We ran PBEsol on the marcasite-type FeSe2(010) surface (11.6 Å thick film) (remark: doubtful) and found that its E_vac − E_F is 4.98 eV. When ordered ThSi0.5Ge0.5O4 [I-4m2, tetragonal] is calculated with LDA, the conduction-band effective mass is 0.66 m0. When Co2 O4 Pd1 Pt1 [P2/m, monoclinic] is calculated with MACE-MPA-0 (machine-learned potential), the atomic volume is 10.9 Å³/atom. We ran PBEsol on P substituting for Si (site 3 of 5) in Si5C4Ge [Cm] (1 in 15) and found that its unit-cell parameter a is 10.80 Å, its b is 3.120 Å, its cell length c is 8.052 Å, its mean distance between the dopant and its 3 nearest neighbours is 1.835 Å and its per-atom volume change ΔV/V_0 is -0.584 %. When a Br_Te center in Ge1 Te1 Zr1 [P4/nmm, tetragonal] (substitution level 1/8) is calculated with PBE, the substitutional energy is -0.04 eV. When the Au2 Sc1(100) surface [I4/mmm, tetragonal] (3.5 Å thick film) is calculated with PBEsol, the mean nearest-neighbor separation is 2.682 Å, the z_max − z_min of the slab's atomic positions is 1.939 Å and the shortest interatomic distance d_min is 2.682 Å. We ran revTPSS on the Ba2 O3 Zn1(001) surface [C2/c, monoclinic] (18.7 Å thick film) and found that its theoretical band-gap energy is 2.64 eV. When the Hf1 O4 Sr2(010) surface [Pbam, orthorhombic] (5.2 Å thick film) is calculated with PBE0@PBE, the ionization energy is 5.68 eV. When a Te_Br center in Br1 P1 Si1 [Ima2, orthorhombic] (substitution level 1/10) is calculated with PBE+D3(BJ), the net μ_spin per cell is 1 μ_B and the largest atomic spin magnetic moment is 0.176 μ_B. When the La1 O3 Y1(11-20) surface [P-3m1, trigonal] (7.5 Å thick film) is calculated with LAK, the ionization energy is 4.38 eV. When a Te_Sb center in As1 In3 Sb2 [Cm, monoclinic] (doped at 1 in 10, biaxially strained by +2.25% in the (001) plane) is calculated with r2SCAN+D4 (remark: doubtful: it includes the strain energy of another functional's geometry), the substitutional energy is -0.22 eV. When C1 Ge1 Si1 Sn1 [P3m1, trigonal] is calculated with WC, the electronic density of states near the Fermi level (within about 0.2 eV) is 0.070 states/eV per atom. When Al9 Ba1 Fe2 [P6/mmm, hexagonal] is calculated with PBE (remark: doubtful), the electronic density of states near the Fermi level (within about 0.4 eV) is 0.532 states/eV per atom. When MnFeCoNi5 [P4/mmm] is calculated with PBEsol, the unit-cell parameter a is 3.485 Å and the cell length c is 7.049 Å. We ran MACE-MPA-0 (machine-learned potential) on C1 Ge6 Si7 [Cm, monoclinic] and found that its bulk modulus B_0 is 72 GPa. When a C_N center (site 3 of 3) in Al5 Ga1 N6 [P31m, trigonal] (16.7% C doping) is calculated with PBEsol, the theoretical largest energy gap near the Fermi level is 3.277 eV and the theoretical energy gap between occupied and unoccupied states is 0.000 eV.